Q: What does RPBE give for tetragonal Pb<sub>2</sub>SbF in No. 123 (using the Ba<sub>2</sub>SbF cell parameters)?
A: The elastic constant C13 is 3.48 GPa, the elastic constant C33 is 27.04 GPa, the elastic constant C44 is 8.85 GPa and the Poisson's ratio (Hill average) is 0.263.